Simulation summary

formula; symmetry; system; method; result
Al2 Ca1 Mg1 Zn2; P-3m1; Ag replacing Zn, 1 in 12; HSE06; average DOS within approximately ±0.4 eV of the Fermi level 0.327 states/eV per atom
Cu1 P1 Zr4; P4/mcc; neutral Zr antisite on the Cu site, 24-atom cell; HSE06; average DOS within approximately ±0.4 eV of the Fermi level 0.632 states/eV per atom
Nb5 P1 Si2; Fmmm; Zn replacing Si, 1 in 8; r2SCAN; average DOS within approximately ±0.4 eV of the Fermi level 0.443 states/eV per atom
Cu2 La1 Sb2; Cmme; P replacing Sb (5-fold site), 1 in 12; r2SCAN; average DOS within approximately ±0.4 eV of the Fermi level 0.273 states/eV per atom
γ2-Mn5Al8; R3m; -; r2SCAN+rVV10; "average DOS within approximately ±0.4 eV of the Fermi level 0.479 states/eV per atom; spin polarization around the Fermi energy -24.72 %; maximum site-projected spin moment 3.375 μ_B"
Ru5Co; P-3m1; Ag substituting for Ru (site 5 of 5), 10% Ag; TASK; "average DOS within approximately ±0.4 eV of the Fermi level 0.828 states/eV per atom; spin polarization around the Fermi energy -7.44 %; total spin moment per cell 3.51 μ_B; maximum site-projected spin moment 1.872 μ_B"
Al3 Co1 Ru2; P4/nmm; neutral Ru antisite on the Al site (8-fold site), 24-atom cell; r2SCAN+rVV10; "average DOS within approximately ±0.4 eV of the Fermi level 0.488 states/eV per atom; spin polarization around the Fermi energy 1.17 %; maximum site-projected spin moment 1.323 μ_B"
Ge1 Si1 Zr1; Pm; -; AM05; average DOS within approximately ±0.4 eV of the Fermi level 0.295 states/eV per atom
Ba4 La1 Mg5; P4/mmm; neutral H at an interstitial site, 40-atom cell; PBEsol; average DOS within approximately ±0.4 eV of the Fermi level 0.963 states/eV per atom
Mg2Cd2S3Te; Cmmm; -; HSE06; average DOS within approximately ±0.4 eV of the Fermi level 0.049 states/eV per atom
Mg8Ag8Zn15Ga; I-4m2; -; r2SCAN; average DOS within approximately ±0.4 eV of the Fermi level 0.262 states/eV per atom
Al2 Pt1 Sr1; R-3m; neutral Pt antisite on the Al site, 32-atom cell; PBEsol; average DOS within approximately ±0.4 eV of the Fermi level 0.537 states/eV per atom
PtSeTe; C2/m; In substituting for Pt (next to 6 Se), 12.5% In; rev-vdW-DF2; average DOS within approximately ±0.4 eV of the Fermi level 0.311 states/eV per atom
Ca3 Pd2; R-3; -; TASK; average DOS within approximately ±0.4 eV of the Fermi level 0.367 states/eV per atom
Al2 C2 Hf1 V3; P3m1; neutral C vacancy defect (next to 3 Hf and 3 V), 32-atom cell; r2SCAN; average DOS within approximately ±0.4 eV of the Fermi level 0.583 states/eV per atom
γ′-TaCo3; -; Sn replacing Ta, 1 in 8; optB88-vdW; average DOS within approximately ±0.4 eV of the Fermi level 1.064 states/eV per atom